Q: What does transition-state theory on r2SCAN+rVV10 give for the reaction Si-H* + Si3H8 → Si-SiH2(SiH3)* + SiH4 (ligand exchange on a hydrogen-ended surface) on Si(100)-(2×1), with one H on each dimer atom (1.18 nm² cell) (remark: not checked against measurements)?
A: The log10 of the rate of crossing the barrier in s⁻¹ (from the gas at 1 Torr, per free site, 100 °C) is -24.3, the log10 of the rate of crossing the barrier in s⁻¹ (from the gas at 1 Torr, per free site, 200 °C) is -19.1, the log10 of the rate of crossing the barrier in s⁻¹ (from the gas at 1 Torr, per free site, 300 °C) is -15.8, the log10 of the rate of crossing the barrier in s⁻¹ (from the gas at 1 Torr, per free site, 400 °C) is -13.4, the log10 of the rate constant of crossing the barrier in s⁻¹ (from the adsorbed state, 100 °C) is -17.7 and the log10 of the rate constant of crossing the barrier in s⁻¹ (from the adsorbed state, 200 °C) is -11.5.

Q: What does transition-state theory on rev-vdW-DF2//r2SCAN+rVV10 give for the ligand transfer F* + SiHCl(CH3)2 → Cl* + SiHF(CH3)2, which hands Cl to a top Y atom (originally bonded to 3 O and 3 F) on F-covered bixbyite Y2O3(111) with 3.1 F atoms per nm² (in-plane supercell area: 1.94 nm2) (remark: r2SCAN+rVV10 missed its lab check on barriers)?
A: The log10 of the rate of crossing the barrier in s⁻¹ (from the gas at 1 Torr, per free site, 150 °C) is -6.0, the log10 of the rate of crossing the barrier in s⁻¹ (from the gas at 1 Torr, per free site, 250 °C) is -4.7 and the log10 of the rate of crossing the barrier in s⁻¹ (from the gas at 1 Torr, per free site, 350 °C) is -3.8.